DFT results

1. SnSe, sheet, -2% biaxial strain in its plane: DFT-PBE electron affinity (EA) 3.41 eV
2. cadmium sulfide, two-dimensional crystal: PBE0@PBE electron affinity (EA) 3.82 eV